{"compound": "amorphous HfO2 with 6.7 OH/nm²", "system": "tris(cyclopentadienyl)lanthanum adsorbed on a full inhibitor layer of (dimethylamino)trimethylsilane (bound by SiMe3(NMe2) + H* → SiC3H9* + C2H7N; 2.5 per nm²), 1.19 nm² cell, gas at 10 Pa", "method": "transition-state theory on rev-vdW-DF2//r2SCAN+rVV10", "remark": "not checked against measurements; one patch of a glass that a learned potential made; with estimated vibrations", "log₁₀ of the equilibrium fractional surface coverage of the undissociated molecule at 250 °C, reactions excluded": -5.5}
{"compound": "amorphous Al2O3 with 7.2 OH/nm²", "system": "reaction O-[C6H12BO2]* + MoO2Cl2 → O-MoO2Cl* + [C6H12BO2]Cl at a full inhibitor layer of pinacolborane (bound by HBpin + H* → BC6H12O2* + H2; 2.7 per nm²), 1.11 nm² cell, gas at 10 Pa", "method": "transition-state theory on r2SCAN+rVV10", "remark": "not checked against measurements; an unconfirmed saddle; one patch of a glass that a learned potential made; the slab has a lower form; with estimated vibrations", "Arrhenius Ea of the reaction from the adsorbed state at 400 °C [eV]": 0.81, "lg(A/s⁻¹) for the forward reaction of the adsorbed reactant, T = 400 °C": 11.6, "log10 of the surface reaction rate constant relative to the adsorbed state, k in s⁻¹, T = 400 °C": 5.5, "common logarithm of the rate coefficient for the reverse process (per second) at 400 °C": 11.0, "log10 of the reactive uptake coefficient at 400 °C": -7.5}